Relaxed structures from a DFT study of these cases, among others:
- MoO2Cl2 adsorbed on a full inhibitor layer of butanethiol (bound by BuSH → C4H9S* + ½ H2; 6.1 per nm²) on bare W(110)
- the reaction [C4H9S]* + MoO2Cl2 → Cl* + [C4H9S]MoO2Cl* at a full inhibitor layer of butanethiol (bound by BuSH → C4H9S* + ½ H2; 6.1 per nm²) on bare W(110)
- the reaction MoO2Cl2 → MoO2Cl* + Cl* at a full inhibitor layer of butanethiol (bound by BuSH → C4H9S* + ½ H2; 6.1 per nm²) on bare W(110)
- the reaction MoO2Cl2 → MoOCl2* + O* at a full inhibitor layer of butanethiol (bound by BuSH → C4H9S* + ½ H2; 6.1 per nm²) on bare W(110)
- MoO2Cl2 adsorbed on a full inhibitor layer of butanethiol (bound by BuSH → C4H9S* + ½ H2; 6.1 per nm²), less one molecule per cell, on bare W(110)
- the reaction MoO2Cl2 → MoOCl2* + O* at a full inhibitor layer of butanethiol (bound by BuSH → C4H9S* + ½ H2; 6.1 per nm²), less one molecule per cell, on bare W(110)
- the reaction MoO2Cl2 → MoO2Cl2* (between the inhibitors) at a full inhibitor layer of butanethiol (bound by BuSH → C4H9S* + ½ H2; 6.1 per nm²), less one molecule per cell, on bare W(110)
- the reaction MoO2Cl2 → MoO2Cl* + Cl* at a full inhibitor layer of butanethiol (bound by BuSH → C4H9S* + ½ H2; 6.1 per nm²), less one molecule per cell, on bare W(110)

They can include metastable forms and reference structures, such as a clean host or a free molecule. Learned potentials proposed many of the starting structures, and made any amorphous part.

A slab (C36Cl2H81MoO2S9W84), relaxed in r2SCAN+rVV10 with the first 42 atoms held:
215
Lattice="12.9382 0 0 -5.9863 11.47 0 0 0 32.5" pbc="T T F"
W 3.862 0.273 6
W 11.586 0.819 6
W 6.373 1.365 6
W 1.159 1.912 6
W 8.883 2.458 6
W 3.669 3.004 6
W -1.545 3.55 6
W 6.179 4.096 6
W 0.965 4.643 6
W 8.69 5.189 6
W 3.476 5.735 6
W -1.738 6.281 6
W 5.986 6.827 6
W 0.772 7.374 6
W 8.497 7.92 6
W 3.283 8.466 6
W -1.931 9.012 6
W 5.793 9.558 6
W 0.579 10.104 6
W -4.635 10.651 6
W 3.09 11.197 6
W 0 0 8.235
W 7.724 0.546 8.235
W 2.51 1.092 8.235
W 10.235 1.639 8.235
W 5.021 2.185 8.235
W -0.193 2.731 8.235
W 7.531 3.277 8.235
W 2.317 3.823 8.235
W 10.042 4.37 8.235
W 4.828 4.916 8.235
W -0.386 5.462 8.235
W 7.338 6.008 8.235
W 2.124 6.554 8.235
W -3.09 7.101 8.235
W 4.635 7.647 8.235
W -0.579 8.193 8.235
W 7.145 8.739 8.235
W 1.931 9.285 8.235
W -3.283 9.832 8.235
W 4.441 10.378 8.235
W -0.772 10.924 8.235
W 11.575 0.819 10.441
W 3.869 0.279 10.454
W 6.376 1.351 10.467
W 1.153 1.884 10.472
W 8.864 2.46 10.482
W 3.692 3.002 10.451
W -1.552 3.552 10.475
W 6.168 4.091 10.472
W 0.971 4.632 10.469
W 8.683 5.191 10.452
W 3.475 5.724 10.516
W -1.74 6.305 10.457
W 5.987 6.803 10.498
W 0.763 7.35 10.505
W 8.491 7.918 10.462
W 3.309 8.436 10.451
W -1.929 9.029 10.472
W 5.808 9.571 10.485
W 0.58 10.108 10.457
W -4.625 10.642 10.468
W 3.097 11.215 10.484
W 2.517 1.096 12.626
W 4.991 2.165 12.644
W -0.255 2.669 12.605
W 7.495 3.311 12.635
W 2.256 3.768 12.618
W 10.035 4.418 12.592
W -3.065 7.103 12.604
W 1.999 9.281 12.562
W -3.267 9.787 12.604
W 4.48 10.437 12.622
W 10.182 1.666 12.748
W 7.287 6.013 12.672
W 4.59 7.681 12.716
W -0.517 8.194 12.747
W 7.189 8.708 12.679
W -0.773 10.945 12.711
W -5.961 11.426 12.742
W 7.641 0.53 12.773
W 4.767 4.9 12.796
W -0.437 5.415 12.783
W 2.074 6.49 12.76
O 3.618 9.154 13.879
O 1.179 8.032 13.991
S 9.225 3.212 14.449
S 0.658 3.965 14.432
S 11.273 0.312 14.521
S -1.462 6.783 14.52
S -4.343 11.33 14.544
S 3.751 6.333 14.56
S 4.38 3.218 14.689
S 6.992 7.374 14.732
Mo 0.988 10.043 14.708
S -1.296 10.3 15.077
Cl 7.723 0.761 15.275
H 9.123 6.726 15.579
H 0.367 1.349 15.922
H 6.009 4.575 15.865
H 3.955 10.316 15.914
H 6.407 2.85 15.981
H 10.379 4.68 15.955
C 8.372 7.411 15.966
H 4.123 8.159 16.043
H -4.139 8.417 15.97
C 1.319 0.846 16.094
H 2.106 1.599 16.146
C 5.599 3.579 16.055
C 9.993 3.666 16.081
H -0.058 8.009 16.057
H 5.703 10.11 16.149
C 4.892 10.842 16.082
H 5.431 0.821 16.215
H 10.836 2.977 16.154
H 2.127 3.565 16.22
C 1.242 4.202 16.174
H 1.594 5.232 16.165
C -0.666 7.119 16.176
C 4.13 7.086 16.229
H 3.689 0.643 16.315
H -0.003 6.272 16.318
C 4.631 0.115 16.42
H 5.152 6.763 16.422
Cl 1.744 9.538 16.981
H 9.926 0.947 17.16
H 8.249 4.291 17.161
H 7.161 6.162 17.227
H 2.195 7.101 17.165
H -2.261 8.151 17.165
H -3.881 10.646 17.174
C 10.792 0.29 17.285
H 11.678 0.934 17.346
H 8.577 2.576 17.288
H -0.085 2.905 17.274
C 9.055 3.561 17.266
C 0.29 3.93 17.321
H 3.992 4.177 17.322
H -0.586 4.58 17.268
H -2.317 6.406 17.343
C 7.888 6.974 17.343
C -1.64 7.263 17.318
H -5.607 10.838 17.327
C -4.669 11.397 17.298
C 4.844 3.499 17.369
C 3.2 6.724 17.364
H 4.416 2.498 17.481
H 3.138 5.646 17.489
H -0.649 9.971 17.642
H 6.345 8.408 17.772
C -1.182 10.911 17.781
H 8.732 6.537 17.888
C 7.293 8.074 18.206
H 7.966 8.934 18.181
H -2.154 10.655 18.212
H 6.543 0.576 18.302
H 6.171 4.799 18.441
H 4.035 8.374 18.441
H 10.375 4.739 18.488
H 3.739 10.386 18.528
C 1.523 0.667 18.614
H 2.487 1.189 18.579
C 5.679 3.834 18.595
C 9.826 3.795 18.563
C 1.026 4.158 18.644
H -0.214 8.21 18.615
C 4.657 10.975 18.586
H 0.761 1.445 18.709
H 10.589 3.017 18.66
H 6.48 3.098 18.698
H 1.912 3.516 18.672
H 1.399 5.183 18.659
C 3.743 7.344 18.651
C -0.912 7.37 18.654
H 5.486 10.264 18.676
C 5.604 0.273 18.779
H -0.296 6.479 18.802
H 4.659 6.817 18.929
H 5.061 1.19 19.023
H 1.854 7.879 19.554
H 6.564 6.696 19.728
C 7.101 7.645 19.655
H -2.498 8.421 19.688
C 10.595 0.393 19.82
H 9.735 1.065 19.783
C 8.963 3.829 19.816
H 4.08 4.662 19.802
H 8.251 4.657 19.783
C 2.766 7.341 19.819
C -1.871 7.535 19.823
H 0.531 10.095 19.84
H -3.76 10.448 19.789
C -4.52 11.233 19.838
H 11.495 1.008 19.907
H -0.22 2.907 19.922
H 8.388 2.907 19.932
C 0.181 3.922 19.889
C 4.851 3.891 19.872
H -0.668 4.608 19.932
H -2.538 6.672 19.915
H -5.492 10.743 19.92
H 4.346 2.94 20.064
H 2.485 6.329 20.12
H 8.068 7.509 20.146
C -0.083 10.973 20.057
H 6.537 8.385 20.227
H -1.004 10.629 20.537
H 9.579 3.95 20.71
H 5.471 4.117 20.743
H 3.205 7.831 20.692
H 4.525 11.268 20.732
H 6.444 0.119 20.779
H 1.635 0.33 20.756
H 0.776 4.072 20.792
H -1.335 7.646 20.768

A slab (C36Cl2H81MoO2S9W84), relaxed in r2SCAN+rVV10 with the first 42 atoms held:
215
Lattice="12.9382 0 0 -5.9863 11.47 0 0 0 32.5" pbc="T T F"
W 3.862 0.273 6
W 11.586 0.819 6
W 6.373 1.365 6
W 1.159 1.912 6
W 8.883 2.458 6
W 3.669 3.004 6
W -1.545 3.55 6
W 6.179 4.096 6
W 0.965 4.643 6
W 8.69 5.189 6
W 3.476 5.735 6
W -1.738 6.281 6
W 5.986 6.827 6
W 0.772 7.374 6
W 8.497 7.92 6
W 3.283 8.466 6
W -1.931 9.012 6
W 5.793 9.558 6
W 0.579 10.104 6
W -4.635 10.651 6
W 3.09 11.197 6
W 0 0 8.235
W 7.724 0.546 8.235
W 2.51 1.092 8.235
W 10.235 1.639 8.235
W 5.021 2.185 8.235
W -0.193 2.731 8.235
W 7.531 3.277 8.235
W 2.317 3.823 8.235
W 10.042 4.37 8.235
W 4.828 4.916 8.235
W -0.386 5.462 8.235
W 7.338 6.008 8.235
W 2.124 6.554 8.235
W -3.09 7.101 8.235
W 4.635 7.647 8.235
W -0.579 8.193 8.235
W 7.145 8.739 8.235
W 1.931 9.285 8.235
W -3.283 9.832 8.235
W 4.441 10.378 8.235
W -0.772 10.924 8.235
W 3.716 2.983 10.425
W -1.754 6.294 10.421
W 3.865 0.266 10.45
W 6.389 1.35 10.454
W 1.136 1.894 10.499
W 8.874 2.44 10.484
W -1.534 3.568 10.496
W 6.18 4.082 10.45
W 0.979 4.644 10.462
W 8.688 5.207 10.467
W 3.481 5.723 10.487
W 5.984 6.822 10.461
W 0.756 7.351 10.478
W 8.487 7.925 10.468
W 3.26 8.451 10.456
W -1.946 9.007 10.471
W 5.788 9.59 10.455
W 0.583 10.111 10.47
W -4.654 10.644 10.49
W 3.087 11.198 10.501
W 11.591 0.834 10.563
W 2.549 1.108 12.594
W 5.059 2.171 12.641
W 7.542 3.243 12.641
W 2.425 3.705 12.571
W 10.025 4.421 12.604
W 7.265 5.938 12.589
W 4.625 7.636 12.565
W -0.63 8.252 12.616
W -3.287 9.856 12.636
W -0.119 2.905 12.708
W -0.556 5.577 12.712
W 2.123 6.44 12.695
W 7.073 8.722 12.687
W 1.852 9.114 12.665
W 4.375 10.283 12.659
W -0.764 10.918 12.66
W 7.718 0.498 12.763
W 10.278 1.752 12.794
W 4.841 4.88 12.766
W -3.143 7.125 12.764
W 6.975 11.423 12.936
O 9.515 0.293 13.997
S 1.024 4.629 14.255
S 8.068 7.366 14.436
S 12.048 1.566 14.494
S 3.866 6.488 14.499
S -4.016 11.214 14.516
S 9.081 3.261 14.562
S -1.454 6.975 14.579
S 4.474 3.333 14.701
Cl 5.926 9.921 14.696
O 1.977 8.697 14.777
S 0.42 11.276 14.779
Mo 2.53 10.376 14.982
H 6.047 4.894 15.719
H 3.588 0.903 15.807
H 9.147 5.342 15.76
H -2.287 4.452 15.926
H 0.233 8.125 15.892
H 4.734 8.26 15.919
H -1.318 8.971 15.931
C 2.565 0.613 16.04
H 6.534 3.234 16.001
C 5.684 3.91 16.019
C 9.563 4.362 15.993
C 1.363 4.94 16.044
C -0.841 7.993 16.04
H 7.875 9.1 16.049
H 10.366 1.215 16.113
H 1.971 1.529 16.093
H 2.443 4.79 16.069
C 4.426 7.238 16.129
C 8.377 8.136 16.115
H -3.486 8.311 16.119
H 5.354 1.447 16.22
C 11.385 1.582 16.22
H 1.153 6.004 16.164
H 5.317 6.65 16.345
C 6.203 0.781 16.353
H 7.114 1.381 16.417
H 11.358 2.641 16.464
H 0.875 3.037 16.922
C 0.687 4.098 17.102
H -0.396 4.243 17.077
H 2.64 7.908 17.117
H 6.086 11.203 17.066
H 6.847 7.137 17.246
H -2.839 10.382 17.205
C 12.126 0.803 17.28
H 0.241 1.084 17.307
H 9.156 2.715 17.327
C 9.084 3.809 17.323
C 4.941 3.917 17.344
H 4.166 4.686 17.3
H -0.809 6.268 17.32
C 3.464 7.215 17.298
C -1.188 7.294 17.34
C 7.911 7.362 17.328
Cl 3.266 10.56 17.28
C -3.516 11.239 17.293
H 8.026 4.043 17.433
H 3.029 6.228 17.436
H 8.43 6.405 17.401
H -2.275 7.203 17.436
H 0.722 10.468 17.435
H -4.519 10.82 17.396
H 4.401 2.968 17.46
H -0.939 10.983 17.648
C 0.086 11.346 17.564
H 3.754 1.11 18.38
H -2.023 4.101 18.397
H 4.75 8.53 18.418
C 2.81 0.582 18.539
H 2.331 4.334 18.455
C 9.858 4.352 18.521
C 1.252 4.51 18.468
H 6.339 5.089 18.502
H 9.82 5.444 18.533
H 0.464 8.078 18.473
H 7.544 9.095 18.543
H 10.406 0.971 18.553
C 11.487 1.09 18.64
C 5.79 4.145 18.589
H 1.125 5.592 18.583
C 4.204 7.595 18.579
C -0.627 8.016 18.56
C 8.146 8.181 18.598
H -3.747 8.511 18.629
H -0.982 9.049 18.557
H 7.445 1.105 18.654
H 2.054 1.364 18.668
H 6.545 3.359 18.657
C 6.497 0.59 18.848
H 4.952 6.824 18.786
H 11.669 2.134 18.905
H 5.768 1.367 19.103
H 5.788 10.603 19.51
H 0.782 2.724 19.62
H 2.563 8.557 19.596
C 12.002 0.177 19.74
C 0.658 3.807 19.678
H -2.311 10.435 19.69
H -0.409 4.011 19.788
C 3.273 7.748 19.773
H 1.479 10.39 19.806
C -3.079 11.204 19.8
H 0.146 0.269 19.857
H 9.388 2.716 19.867
C 9.353 3.808 19.851
C 4.955 4.145 19.863
H 4.219 4.953 19.858
H -0.682 6.312 19.908
H 6.759 7.145 19.91
C -1.012 7.353 19.875
C 7.812 7.43 19.88
H 4.407 3.204 19.969
H 8.318 4.107 20.03
H 8.406 6.518 19.973
H 2.699 6.834 19.951
H -2.096 7.358 20.016
H -4.018 10.692 20.012
C 0.701 11.121 20.031
H -0.214 10.576 20.271
H 1.152 4.146 20.592
H 3.166 0.34 20.671
H 11.543 0.414 20.702
H 9.954 4.176 20.686
H -0.563 7.871 20.726
H 3.825 7.979 20.687
H 5.578 4.269 20.752
H 8.014 8.048 20.759
H 6.989 0.201 20.925

A slab (C32ClH72S8W84), relaxed in r2SCAN+rVV10 with the first 42 atoms held:
197
Lattice="12.9382 0 0 -5.9863 11.47 0 0 0 32.5" pbc="T T F"
W 3.862 0.273 6
W 11.586 0.819 6
W 6.373 1.365 6
W 1.159 1.912 6
W 8.883 2.458 6
W 3.669 3.004 6
W -1.545 3.55 6
W 6.179 4.096 6
W 0.965 4.643 6
W 8.69 5.189 6
W 3.476 5.735 6
W -1.738 6.281 6
W 5.986 6.827 6
W 0.772 7.374 6
W 8.497 7.92 6
W 3.283 8.466 6
W -1.931 9.012 6
W 5.793 9.558 6
W 0.579 10.104 6
W -4.635 10.651 6
W 3.09 11.197 6
W 0 0 8.235
W 7.724 0.546 8.235
W 2.51 1.092 8.235
W 10.235 1.639 8.235
W 5.021 2.185 8.235
W -0.193 2.731 8.235
W 7.531 3.277 8.235
W 2.317 3.823 8.235
W 10.042 4.37 8.235
W 4.828 4.916 8.235
W -0.386 5.462 8.235
W 7.338 6.008 8.235
W 2.124 6.554 8.235
W -3.09 7.101 8.235
W 4.635 7.647 8.235
W -0.579 8.193 8.235
W 7.145 8.739 8.235
W 1.931 9.285 8.235
W -3.283 9.832 8.235
W 4.441 10.378 8.235
W -0.772 10.924 8.235
W 6.394 1.352 10.438
W 3.703 2.986 10.433
W -1.745 6.284 10.433
W 5.782 9.586 10.44
W 3.864 0.26 10.466
W 11.603 0.832 10.521
W 1.146 1.91 10.488
W 8.881 2.461 10.46
W -1.552 3.546 10.526
W 6.167 4.088 10.456
W 0.976 4.647 10.475
W 8.693 5.205 10.484
W 3.479 5.729 10.498
W 5.986 6.824 10.469
W 0.754 7.351 10.492
W 8.496 7.924 10.462
W 3.255 8.459 10.461
W -1.943 8.988 10.48
W 0.574 10.09 10.47
W -4.636 10.645 10.48
W 3.092 11.217 10.469
W 7.719 0.513 12.615
W 5.053 2.161 12.646
W 7.522 3.241 12.627
W 2.386 3.725 12.563
W 10.017 4.384 12.626
W 7.265 5.933 12.615
W 4.613 7.65 12.57
W 1.91 9.264 12.616
W 4.359 10.317 12.629
W -0.732 10.927 12.599
W 12.908 0.013 12.724
W 2.544 1.068 12.67
W -0.114 2.866 12.75
W -0.518 5.523 12.708
W 2.113 6.522 12.74
W -0.588 8.237 12.671
W 7.116 8.759 12.665
W -3.283 9.877 12.676
W 10.215 1.616 12.797
W 4.841 4.887 12.796
W -3.103 7.125 12.751
S 1.061 4.619 14.323
S 11.99 1.44 14.437
S 8.081 7.362 14.391
S 8.984 2.91 14.524
S 3.838 6.538 14.507
S -1.457 6.927 14.582
Cl 5.906 9.911 14.6
S 4.424 3.27 14.695
S -3.41 11.174 14.758
H 4.597 0.856 15.395
H -1.138 10.583 15.392
H 3.092 9.161 15.466
H 9.329 4.998 15.725
C -1.83 11.377 15.698
H 10.787 3.999 15.763
H 6.322 4.307 15.816
C 9.701 3.987 15.899
H 5.216 7.791 16.018
H 6.277 2.552 16.073
C 5.673 3.464 16.071
C 1.421 5.093 16.09
H 2.507 5.181 16.077
C 4.19 7.437 16.118
C -1.02 7.889 16.143
C 8.224 7.974 16.139
H 0.043 8.135 16.072
H -1.59 8.815 16.071
H 7.655 8.905 16.142
H 0.985 6.088 16.191
C 11.778 1.258 16.267
H -3.662 8.23 16.258
H 10.877 0.646 16.354
C 3.236 8.578 16.387
H 11.553 2.26 16.63
H -5.761 11.125 16.648
H 2.25 8.187 16.664
H 0.914 1.242 16.835
H 2.597 11.206 16.833
H 4.151 6.677 16.905
C 0.008 0.659 17.019
H 1.483 3.18 17.039
H 6.73 6.661 16.972
H -0.09 3.97 17.148
H 9.412 2.317 17.221
C 9.255 3.401 17.23
C 0.99 4.147 17.181
C 7.731 7.029 17.214
H 4.747 9.872 17.177
C -2.089 11.364 17.192
H 8.176 3.541 17.33
H 4.349 4.601 17.304
H 8.374 6.146 17.278
H 3.262 0.751 17.448
C 4.919 3.667 17.372
H -0.881 6.119 17.36
H -2.452 6.87 17.367
C -1.38 7.092 17.38
H 4.171 2.871 17.486
C 3.764 9.499 17.486
H -2.664 10.472 17.478
H 5.807 0.782 17.612
H -0.213 10.515 17.763
C 2.824 10.665 17.757
C -0.789 11.42 17.982
H 1.877 10.312 18.17
H -1.888 3.918 18.3
C 9.966 3.995 18.442
H 3.929 8.926 18.408
C -0.304 0.615 18.514
H 6.572 4.471 18.488
C 1.391 4.744 18.532
H 2.473 4.911 18.528
H 9.755 5.065 18.512
H 7.041 8.631 18.458
H 3.252 11.374 18.471
C 5.797 3.71 18.617
H 0.934 5.734 18.634
C 7.71 7.768 18.552
H 6.322 2.754 18.725
C -1.035 7.827 18.672
H 0.042 8.037 18.694
H -4.23 8.179 18.746
H -1.53 8.803 18.668
H 5.768 11.452 18.679
H -0.585 1.618 18.855
H -4.827 10.569 19.026
H 1.74 0.741 19.234
C 0.863 0.1 19.345
C 4.984 0.089 19.481
H 6.245 6.551 19.581
H 4.457 1.018 19.713
H 9.829 2.244 19.712
H 1.488 2.896 19.661
C 9.572 3.306 19.741
C 1.019 3.88 19.727
C 7.266 6.909 19.725
H -0.062 3.727 19.788
H 4.519 4.988 19.819
H 7.909 6.032 19.846
H 8.495 3.379 19.913
C 4.998 4.007 19.88
H -2.525 6.901 19.949
C -1.443 7.055 19.921
H -1.606 10.737 19.876
H 5.932 0.1 20.025
H 4.205 3.269 20.027
H -0.973 6.069 19.951
H 0.611 0.058 20.406
H 10.079 3.751 20.601
H 1.342 4.341 20.663
H 7.292 7.473 20.66
H 5.631 4.001 20.77
H -1.159 7.59 20.829

A slab (C32Cl2H72MoO2S8W84), relaxed in r2SCAN+rVV10 with the first 42 atoms held:
201
Lattice="12.9382 0 0 -5.9863 11.47 0 0 0 30" pbc="T T F"
W 3.862 0.273 6
W 11.586 0.819 6
W 6.373 1.365 6
W 1.159 1.912 6
W 8.883 2.458 6
W 3.669 3.004 6
W -1.545 3.55 6
W 6.179 4.096 6
W 0.965 4.643 6
W 8.69 5.189 6
W 3.476 5.735 6
W -1.738 6.281 6
W 5.986 6.827 6
W 0.772 7.374 6
W 8.497 7.92 6
W 3.283 8.466 6
W -1.931 9.012 6
W 5.793 9.558 6
W 0.579 10.104 6
W -4.635 10.651 6
W 3.09 11.197 6
W 0 0 8.235
W 7.724 0.546 8.235
W 2.51 1.092 8.235
W 10.235 1.639 8.235
W 5.021 2.185 8.235
W -0.193 2.731 8.235
W 7.531 3.277 8.235
W 2.317 3.823 8.235
W 10.042 4.37 8.235
W 4.828 4.916 8.235
W -0.386 5.462 8.235
W 7.338 6.008 8.235
W 2.124 6.554 8.235
W -3.09 7.101 8.235
W 4.635 7.647 8.235
W -0.579 8.193 8.235
W 7.145 8.739 8.235
W 1.931 9.285 8.235
W -3.283 9.832 8.235
W 4.441 10.378 8.235
W -0.772 10.924 8.235
W 3.858 0.276 10.452
W 11.584 0.814 10.485
W 6.376 1.356 10.459
W 1.166 1.913 10.494
W 8.88 2.467 10.46
W 3.684 3.002 10.456
W -1.548 3.557 10.494
W 6.17 4.103 10.457
W 0.956 4.627 10.479
W 8.694 5.186 10.452
W 3.463 5.727 10.499
W -1.747 6.293 10.456
W 5.982 6.826 10.466
W 0.771 7.358 10.499
W 8.486 7.919 10.458
W 3.278 8.457 10.451
W -1.921 9.007 10.457
W 5.801 9.568 10.488
W 0.58 10.1 10.466
W -4.625 10.652 10.46
W 3.094 11.208 10.488
W 7.711 0.549 12.62
W 2.518 1.084 12.621
W 5.02 2.17 12.644
W -0.219 2.688 12.613
W 7.512 3.269 12.634
W 10.03 4.371 12.622
W 4.83 4.93 12.648
W 7.339 5.996 12.649
W 2.164 6.619 12.616
W -3.104 7.093 12.642
W -0.568 8.201 12.648
W 7.154 8.729 12.618
W -3.281 9.811 12.634
W 4.402 10.312 12.619
W -0.784 10.919 12.649
W 4.632 7.623 12.693
W 1.911 9.272 12.693
W 10.204 1.638 12.779
W 2.348 3.794 12.776
W -0.426 5.474 12.774
W -5.972 11.443 12.778
S 0.599 4.038 14.412
S 11.176 0.14 14.45
S 9.044 3.121 14.527
S 4.123 3.483 14.513
S -1.53 6.898 14.508
S 6.375 7.261 14.49
S 0.785 10.647 14.489
S -4.116 11.104 14.527
H 6.57 1.216 15.732
H 8.289 8.04 15.704
H 3.776 0.39 15.775
H 8.844 5.155 15.785
H 8.19 0.523 15.939
H 5.772 4.567 15.88
C 7.222 8.102 15.939
H -1.331 8.864 15.871
H 6.926 9.154 15.919
C 7.121 0.296 15.954
C 2.706 0.441 15.996
H 2.404 1.492 15.998
C 9.378 4.225 16.002
H 10.45 4.436 16.006
C -1.014 7.832 16.047
C 4.708 4.378 16.053
H 4.177 5.333 16.068
H 0.079 7.796 16.069
H 4.702 9.122 16.066
H 3.216 10.017 16.081
C 0.645 4.127 16.256
C 4.973 11.248 16.256
H -1.096 2.9 16.547
H 1.701 4.183 16.524
H 0.179 5.079 16.514
C 4.207 9.973 16.542
H 0.408 2.011 16.556
H 10.458 0.661 16.661
H 5.988 11.219 16.66
C -0.057 2.945 16.894
H -2.741 7.198 17.149
H 4.911 2.549 17.156
H 7.829 3.366 17.213
H 7.178 6.375 17.213
C 6.856 7.423 17.241
H -3.328 10.145 17.213
H -0.379 10.907 17.21
C 0.699 11.105 17.245
C 4.461 3.541 17.29
C 8.91 3.546 17.273
C -1.653 7.231 17.281
H 1.182 10.127 17.338
H -4.76 11.144 17.348
C -3.666 11.187 17.27
H 9.374 2.555 17.351
H 3.386 3.374 17.421
H -1.331 6.19 17.398
H 5.767 7.401 17.351
H 3.807 7.596 18.004
H 2.308 8.506 18.044
C 4.093 9.756 18.05
H 3.973 0.459 18.431
H 6.501 1.445 18.393
C -0.011 3.035 18.417
H 6.096 4.325 18.448
H 8.802 5.352 18.441
C 7.473 8.123 18.448
H 8.565 8.096 18.364
C 3.335 8.491 18.416
H -1.653 9.037 18.448
H 7.205 9.185 18.421
C 2.883 0.388 18.518
C 7.018 0.482 18.469
H 8.087 0.723 18.457
C 9.243 4.352 18.524
C -1.297 8.005 18.546
H 5.097 9.721 18.487
H 3.602 10.623 18.505
H 2.521 1.42 18.561
C 5.013 4.191 18.556
H 10.326 4.509 18.566
H -0.209 8.067 18.644
H 1.03 3.092 18.749
H -0.462 3.98 18.739
H 4.588 5.195 18.664
H -0.253 0.916 18.809
H 11.171 1.819 18.798
O 1.918 5.699 18.945
C -0.714 1.867 19.09
H 3.291 8.376 19.501
H 5.068 2.343 19.703
H -2.966 7.291 19.75
C 4.704 3.369 19.8
H 7.692 3.537 19.812
C 8.775 3.682 19.809
H 7.284 6.454 19.827
C -1.877 7.366 19.801
C 7.025 7.515 19.768
H -3.099 10.106 19.806
H -0.394 11.029 19.825
C -3.475 11.132 19.804
C 0.674 11.257 19.776
H 9.238 2.699 19.93
H -1.485 6.354 19.939
H 5.941 7.588 19.884
H 1.208 10.309 19.88
H -4.56 11.084 19.929
H 3.625 3.318 19.971
H -0.67 1.953 20.176
H 6.907 0.409 20.638
Mo 1.796 6.127 20.593
H 7.487 8.019 20.619
H 2.923 0.17 20.678
H 5.155 3.806 20.69
H 9.036 4.281 20.683
H -1.611 7.936 20.691
O 1.012 7.613 20.817
Cl 3.846 6.232 21.6
Cl 0.693 4.456 21.698
